Task: estimate the r²SCAN result for RbInSiO4 (P31c, no. 159).
Answer: mean Bader charge (Rb) 0.88 e, mean Bader charge (In) 1.96 e, mean Bader charge (Si) 3.32 e and mean Bader charge (O) -1.54 e

Q: What does r²SCAN give for ZnGaAl (C2/m)?
A: The mean Bader charge (Zn) is -0.26 e, the mean Bader charge (Ga) is -0.41 e and the mean Bader charge (Al) is 0.67 e.

Q: What does r²SCAN give for BaSr2Hf2O7 (I4/mmm, no. 139)?
A: The mean Bader charge (Ba) is 1.57 e, the mean Bader charge (Sr) is 1.60 e, the mean Bader charge (Hf) is 2.66 e and the mean Bader charge (O) is -1.44 e.

Task: estimate the r²SCAN result for CaLa3Ir2 (Ibam, no. 72).
Answer: mean Bader charge (Ca) 1.13 e, mean Bader charge (La) 1.21 e and mean Bader charge (Ir) -2.38 e

Q: What does r²SCAN give for Na3Mg2RuO6 (C2/m)?
A: The mean Bader charge (Na) is 0.86 e, the mean Bader charge (Mg) is 1.75 e, the mean Bader charge (Ru) is 2.07 e and the mean Bader charge (O) is -1.36 e.

Task: estimate the r²SCAN result for CaTaVIr2 (I-4m2).
Answer: mean Bader charge (Ca) 1.41 e, mean Bader charge (Ta) 1.28 e, mean Bader charge (V) 1.11 e and mean Bader charge (Ir) -1.90 e

Q: What does r²SCAN give for Zn5Ga2Al2 (Imma, no. 74)?
A: The mean Bader charge (Zn) is -0.27 e, the mean Bader charge (Ga) is -0.12 e and the mean Bader charge (Al) is 0.81 e.

Task: estimate the r2SCAN+rVV10 result for Tl2Mn2SbSe6 (C2/m).
Answer: mean Bader charge (Tl) 0.55 e, mean Bader charge (Mn) 1.17 e, mean Bader charge (Sb) 1.10 e and mean Bader charge (Se) -0.76 e

Task: estimate the r2SCAN+rVV10 result for CsLaZn2Cl8 (R-3, no. 148).
Answer: mean Bader charge (Cs) 0.89 e, mean Bader charge (La) 2.15 e, mean Bader charge (Zn) 1.17 e and mean Bader charge (Cl) -0.67 e

Q: What does r2SCAN+U give for Ra3Fe2O6 (I4/mmm, no. 139)?
A: The mean Bader charge (Ra) is 1.58 e, the mean Bader charge (Fe) is 1.74 e and the mean Bader charge (O) is -1.37 e.

Q: What does r²SCAN give for Y2Rh3Zn (P63/mmc)?
A: The mean Bader charge (Y) is 1.59 e, the mean Bader charge (Rh) is -1.07 e and the mean Bader charge (Zn) is 0.04 e.

Q: What does r²SCAN give for La2Cu2In (Pbam)?
A: The mean Bader charge (La) is 1.32 e, the mean Bader charge (Cu) is -0.86 e and the mean Bader charge (In) is -0.93 e.

Task: estimate the r²SCAN result for Cs3AgCa2F9 (C2/m, no. 12).
Answer: mean Bader charge (Cs) 0.91 e, mean Bader charge (Ag) 1.27 e, mean Bader charge (Ca) 1.67 e and mean Bader charge (F) -0.81 e

Q: What does r²SCAN give for Ag2Au5Zn2In (P4/mbm)?
A: The mean Bader charge (Ag) is 0.17 e, the mean Bader charge (Au) is -0.45 e, the mean Bader charge (Zn) is 0.53 e and the mean Bader charge (In) is 0.82 e.

Q: What does r²SCAN give for Ba3ZnTe2O9 (P-3m1, no. 164)?
A: The mean Bader charge (Ba) is 1.61 e, the mean Bader charge (Zn) is 1.41 e, the mean Bader charge (Te) is 2.76 e and the mean Bader charge (O) is -1.31 e.

Q: What does r²SCAN give for Na4MoO5 (P-1, no. 2)?
A: The mean Bader charge (Na) is 0.87 e, the mean Bader charge (Mo) is 2.74 e and the mean Bader charge (O) is -1.25 e.

Q: What does r2SCAN+rVV10 give for C12H14CaN8 (P2_1/c, no. 14)?
A: The mean Bader charge (Ca) is 1.63 e, the mean Bader charge (C) is 0.59 e, the mean Bader charge (N) is -1.34 e and the mean Bader charge (H) is 0.15 e.

Task: estimate the r²SCAN result for Gd2YPt2CuIn3 (Amm2, no. 38).
Answer: mean Bader charge (Gd) 1.56 e, mean Bader charge (Y) 1.72 e, mean Bader charge (Pt) -1.79 e, mean Bader charge (Cu) -0.73 e and mean Bader charge (In) -0.18 e

Task: estimate the r2SCAN+rVV10 result for Cs4Cl3F (Cmmm).
Answer: mean Bader charge (Cs) 0.86 e, mean Bader charge (Cl) -0.85 e and mean Bader charge (F) -0.90 e

Q: What does r²SCAN give for elpasolite Rb2NaGdF6?
A: The mean Bader charge (Rb) is 0.91 e, the mean Bader charge (Na) is 0.90 e, the mean Bader charge (Gd) is 2.28 e and the mean Bader charge (F) is -0.83 e.

Task: estimate the r²SCAN result for Ag3Au8In2 (Cmmm, no. 65).
Answer: mean Bader charge (Ag) 0.22 e, mean Bader charge (Au) -0.31 e and mean Bader charge (In) 0.89 e

Task: estimate the r²SCAN result for PdCuAg2 (Pmma, no. 51).
Answer: mean Bader charge (Pd) -0.26 e, mean Bader charge (Cu) 0.21 e and mean Bader charge (Ag) 0.03 e

Task: estimate the r²SCAN result for U5Re3C8 (P4/mbm).
Answer: mean Bader charge (U) 1.87 e, mean Bader charge (Re) 0.93 e and mean Bader charge (C) -1.52 e

Q: What does r²SCAN give for Co3Pt5 (Cmmm, no. 65)?
A: The mean Bader charge (Co) is 0.66 e and the mean Bader charge (Pt) is -0.40 e.

Task: estimate the r²SCAN result for Sr2Au2Sn3 (Cmcm).
Answer: mean Bader charge (Sr) 1.39 e, mean Bader charge (Au) -0.84 e and mean Bader charge (Sn) -0.37 e

Task: estimate the r2SCAN+U result for MgNi4O8 (R-3m, no. 166).
Answer: mean Bader charge (Mg) 1.77 e, mean Bader charge (Ni) 1.48 e and mean Bader charge (O) -0.96 e

Task: estimate the r²SCAN result for Ba2FeNi2N2 (Cmce, no. 64).
Answer: mean Bader charge (Ba) 1.26 e, mean Bader charge (Fe) 0.39 e, mean Bader charge (Ni) 0.03 e and mean Bader charge (N) -1.48 e

Task: estimate the r²SCAN result for Mg2Al3 (R-3m, no. 166).
Answer: mean Bader charge (Al) -0.64 e

Task: estimate the r2SCAN+U result for ZnVP2O7 (P-1).
Answer: mean Bader charge (Zn) 1.45 e, mean Bader charge (V) 1.61 e, mean Bader charge (P) 3.89 e and mean Bader charge (O) -1.55 e

Task: estimate the r²SCAN result for K2Y4Cu4Se9 (C2/m, no. 12).
Answer: mean Bader charge (K) 0.82 e, mean Bader charge (Y) 1.94 e, mean Bader charge (Cu) 0.34 e and mean Bader charge (Se) -1.20 e

Task: estimate the r2SCAN+U result for BaY2CoO5 (Pnma, no. 62).
Answer: mean Bader charge (Ba) 1.54 e, mean Bader charge (Y) 2.19 e, mean Bader charge (Co) 1.26 e and mean Bader charge (O) -1.43 e

Q: What does r²SCAN give for LaHf4N6 (Cmcm, no. 63)?
A: The mean Bader charge (La) is 1.84 e, the mean Bader charge (Hf) is 2.30 e and the mean Bader charge (N) is -1.84 e.